Computed values

YSc2AlN4 (Cccm) | PET-OMAD-S+D3(BJ) (machine-learned potential) | formation energy from the elements: -1.79 eV atom⁻¹
BiSbSeTe2, sheet, on the lattice of InSbSeTe2 | DFT-PBE (remark: doubtful) | valence band maximum below the vacuum level: 5.09 eV
CSiGe2 (R3m) | DFT-PBE | formation energy from the elements: 0.52 eV atom⁻¹
AlGaInAs3 (Cm), Cm-type order, 57% pairs of dissimilar atoms | DFT-PBEsol | directional harmonic mean hole mass ⟨1/mh*⟩⁻¹: 0.105 mₑ